DFT results

3C-SiC (F-43m), W on Si's site, charge +2 by r²SCAN -> d_W–C (4 nearest C) 1.96 Å, k_stretch(W–C) for the 4 nearest C atoms 19.6 eV/Å²